First-principles data

## Sr4Al2InPbBi8 (space group Pmm2)
HSE06 results
N(E) within ~0.4 eV of E_F: 0.381 states/eV per atom

## In2SSe2 (space group I4_1md), Ga(In) center, 1 out of 12
r2SCAN results
unit-cell edge length a: 7.446 Å
c-axis length: 12.06 Å
avg. dopant–NN distance (4 neighbors): 2.406 Å
atomic volume change ΔΩ/Ω_0: -1.746 %

## Zr2Sn, film, in (100) orientation,, thickness ~8 Å, Al replacing the outermost Sn atoms
HSE06 results
work function φ: 3.5 eV

## BaTa2Se5S (space group Cm)
PBEsol results
average volume per atom: 29 Å3/atom

## Fe3Co2Pd (101) (space group P4/mmm), 10.4 Å thick
r2SCAN+rVV10 results
N(E) within ~0.2 eV of E_F: 0.485 states/eV per atom
spin polarisation of the electronic states near the Fermi level: -47.93 %
maximum local spin moment: 3.202 Bohr magnetons

## PbSnTe2 (space group Amm2), 2D slab, 1L nanosheet
rSCAN results
hole effective mass m_h* harmonically averaged over directions: 0.094 mₑ

## Ba2Cu3O5 (space group Immm)
r2SCAN results
average volume per atom: 14 Å3/atom

## PdAl (space group P213), Li substituting for Pd, 1 in 16
r2SCAN-L results
remark: doubtful: it includes the strain energy of another functional's geometry
energy of substitution: 1.1 eV